Computed values

ScAg₂, (100)-oriented film, roughly 7 angstroms thick by DFT-HSE06 => calculated band gap 0.00 eV
hexagonal Pd2Ge (P-62m) by DFT-PBE => energy of formation -0.53 eV/atom